First-principles data

[r2SCAN] Ba-Pd-Cu-Al compound Ba₂PdCuAl₄ (space group Amm2, #38): 3p orbital population per Al atom (occupied states) = 2.6, centroid of the occupied Al 3p PDOS (EF = 0) = -2.55 eV
[r2SCAN] vanadium iron ruthenium germanide (VFeRuGe) (space group F-43m, #216): net spin moment = 0.00 Bohr magnetons per atom
[r²SCAN+U] Sr(VO)₂(PO₄)₂ (space group Fdd2, #43): compression modulus = 117 GPa
[r2SCAN] Ba-Sr-Pd compound Ba₃Sr₃Pd₄ (space group Amm2, #38): C_abs/V of a small sphere in water (400–700 nm) = 23 μm²/μm³, C_abs/V of a small sphere in water (700–1350 nm) = 7.4 μm²/μm³
[r²SCAN+rVV10] rubidium neptunium plutonium telluride (Rb₃NpPu₂Te₆) (space group C2/m, #12): unsigned on-site spin magnetic moment (Np, w/ SOC) = 3.70 μ_B, unsigned on-site spin magnetic moment (Pu, w/ SOC) = 4.80 μ_B
[r2SCAN] Sc-Ru-Ga compound Sc₃Ru₂Ga (space group P4/mmm, #123): resistivity × MFP, worst axis = 19.3 ×10⁻¹⁶ Ω m²
[r2SCAN] Ba2YRhO6 (space group Fm-3m): interband ε2 at 3 eV = 0.47, interband ε2 at 5 eV = 5.6
[r²SCAN+rVV10] potassium actinium tin sulfide (K₃Ac₃SnS₈) (space group R-3m, #166): V/N = 31.2 A^3/atom
[r2SCAN] iron iridium silicide (Fe₂IrSi) (space group Immm, #71): saturation magnetic polarisation Js = 1.30 T, spin polarisation P(EF) = -26 %
[r2SCAN] lanthanum scandium ruthenium silicide (LaScRuSi₂) (space group I-4m2, #119): mean atoms-in-molecules (AIM) basin volume for La = 21.4 Å3, mean atoms-in-molecules (AIM) basin volume for Sc = 10.8 Å3, mean atoms-in-molecules (AIM) basin volume for Ru = 23.2 Å3, mean atoms-in-molecules (AIM) basin volume for Si = 21.1 Å3
[r2SCAN] Ce-Pd-In compound CePd₂In (space group P6₃/mmc, #194): bare plasma frequency ωpl = 3.96 eV, root-mean-square Fermi velocity = 4.48 ×10⁵ m/s, electrical resistivity times electron MFP = 15.2 ×10⁻¹⁶ Ω m², minimum plasma frequency = 2.98 eV, maximum plasma energy ħω_p = 4.36 eV, product of resistivity and electron mean free path along the most favourable axis = 12.8 ×10⁻¹⁶ Ω m²
[r²SCAN+rVV10] Ba8As2P3 (space group Cmmm): Fermi-level density of states = 0.19 per eV per atom
[r²SCAN+rVV10] RaSeF (space group C2/m): me* at 13° from [101] = 0.70 m_e, electron effective mass along b = 2.2 m_e, me* at 3° from [10−1] = 2.3 m_e
[r2SCAN] iron tin silicide (Fe₆SnSi) (space group P4/mmm, #123): total DOS at the Fermi energy calculated with SOC = 0.60 per eV per atom
[r²SCAN+rVV10] C₁₂H₁₄N₂O₅ (space group P-1, #2): 2p orbital population per N atom (occupied states) = 2.8, occupied N 2p band center relative to the valence band maximum = -5.79 eV
[r2SCAN] Mg-Zr-Ni compound MgZr₂Ni₂ (space group P4/mbm, #127): resistivity × MFP, worst axis = 20.7 ×10⁻¹⁶ Ω m²